First-principles data

Within a learned potential, quasi-harmonic to first order, on a structure that the potential relaxed and DFT didn't, LuZn12 (I4/mmm) is found to have an average linear thermal expansion coefficient at 300 K (machine-learning potential) of 21.2 ppm/°C, a Grüneisen parameter γ at 300 K (MLIP) of 2.06, a thermal pressure coefficient αK_T at 300 K (MLIP) of 5.35 MPa/K, a MLIP-predicted coefficient of thermal expansion α_a at 300 K of 19.8 ppm/°C, an α_b (300 K, MLIP) of 19.8 ppm/°C and an α_c (300 K, MLIP) of 24.1 ppm/°C.

Ca2 Mg1 N3 Ni3 (P-62m) was studied in a learned potential, quasi-harmonic to first order, on a structure that the potential relaxed and DFT didn't, where its average linear thermal expansion coefficient at 300 K (machine-learning potential) equals 5.9 ppm/°C, its MLIP-predicted mean CLTE, 300 K to 1000 K equals 7.4 ppm/°C, its Grüneisen parameter γ at 300 K (MLIP) equals 0.69, its thermal pressure coefficient αK_T at 300 K (MLIP) equals 1.39 MPa/K, its MLIP-predicted coefficient of thermal expansion α_a at 300 K equals 8.3 ppm/°C and its α_b (300 K, MLIP) equals 8.3 ppm/°C.

Tm2Cd4Zn3 (C2/m) was studied in a learned potential, quasi-harmonic to first order, on a structure that the potential relaxed and DFT didn't, where its average linear thermal expansion coefficient at 300 K (machine-learning potential) equals 18.9 ppm/°C, its Grüneisen parameter γ at 300 K (MLIP) equals 1.96 and its thermal pressure coefficient αK_T at 300 K (MLIP) equals 3.99 MPa/K.

TiTaW2 (Fm-3m) was studied in PET-OMAD, quasi-harmonic to first order (on a structure that the potential relaxed and DFT didn't), where its average linear thermal expansion coefficient at 300 K (machine-learning potential) equals 6.9 ppm/°C, its MLIP-predicted mean CLTE, 300 K to 1000 K equals 7.1 ppm/°C, its Grüneisen parameter γ at 300 K (MLIP) equals 1.73, its MLIP-predicted coefficient of thermal expansion α_a at 300 K equals 6.9 ppm/°C, its α_b (300 K, MLIP) equals 6.9 ppm/°C and its α_c (300 K, MLIP) equals 6.9 ppm/°C.

Within PET-OMAD, quasi-harmonic to first order (on a structure that the potential relaxed and DFT didn't), NbP2 (niobium diphosphide) (C2/m) is found to have an average linear thermal expansion coefficient at 300 K (machine-learning potential) of 5.1 ppm/°C, a MLIP-predicted mean CLTE, 300 K to 1000 K of 5.8 ppm/°C and a Grüneisen parameter γ at 300 K (MLIP) of 0.95.

Within a learned potential, quasi-harmonic to first order, on a structure that the potential relaxed and DFT didn't, ordered Zr0.5Ti0.5Ge (Cmcm) is found to have an average linear thermal expansion coefficient at 300 K (machine-learning potential) of 9.0 ppm/°C, a MLIP-predicted mean CLTE, 300 K to 1000 K of 9.6 ppm/°C, a Grüneisen parameter γ at 300 K (MLIP) of 1.54, a thermal pressure coefficient αK_T at 300 K (MLIP) of 3.26 MPa/K, a MLIP-predicted coefficient of thermal expansion α_a at 300 K of 6.8 ppm/°C and an α_b (300 K, MLIP) of 8.2 ppm/°C.

C1 Ge1 Th3 (Cmcm) was studied in PET-OMat, quasi-harmonic to first order (on a structure that the potential relaxed and DFT didn't), where its average linear thermal expansion coefficient at 300 K (machine-learning potential) equals 9.4 ppm/°C, its Grüneisen parameter γ at 300 K (MLIP) equals 1.30, its MLIP-predicted coefficient of thermal expansion α_a at 300 K equals -4.7 ppm/°C, its α_b (300 K, MLIP) equals 25.4 ppm/°C and its α_c (300 K, MLIP) equals 7.6 ppm/°C.

Within a learned potential, quasi-harmonic to first order, on a structure that the potential relaxed and DFT didn't, Al4 Cu2 Mo1 (I4/mmm) is found to have an average linear thermal expansion coefficient at 300 K (machine-learning potential) of 10.1 ppm/°C, a MLIP-predicted mean CLTE, 300 K to 1000 K of 10.9 ppm/°C, a Grüneisen parameter γ at 300 K (MLIP) of 1.56, a thermal pressure coefficient αK_T at 300 K (MLIP) of 3.79 MPa/K, a MLIP-predicted coefficient of thermal expansion α_a at 300 K of 9.7 ppm/°C and an α_b (300 K, MLIP) of 9.7 ppm/°C.